Crystal & Symmetry & System & Functional & Remark & Result \\
\hline
amorphous multicomponent oxide with In, Ga and Zn cations in a mole ratio of 2:1:3 & - & O atom (neighbours Ga at 1.82 Å (which has 5 O), In at 2.09 Å (5 O), In at 2.17 Å (5 O)), quenched structure 2, no defects, broadening of 1 eV, energy axis shifted so the ZnO peak matches experiment & LAK with a full core hole on r²SCAN geometries & such values missed their lab check; a learned potential made the glass & location of the 5th of 5 maxima in the O K-edge absorption cross-section 544.3 eV \\
tetragonal SrTiO3 & I4/mcm & Cr on Ti's site, charge +1, spin 1/2, about C1 symmetry, nucleus: O with 1 Cr at 1.76 Å, 1 Ti at 2.26 Å and 3 Sr at 2.60 to 2.80 Å, 1.76 Å from the atom with the most spin & r²SCAN on HSE06 geometries & some of the distortion may be the host's own; in a test radical the isotropic part was over 25% off the all-electron value & isotropic ¹⁷O HFCC 7.82 MHz; anisotropic part b of the ¹⁷O hyperfine interaction (A∥ = a$_{iso}$ + 2b) -3.86 MHz \\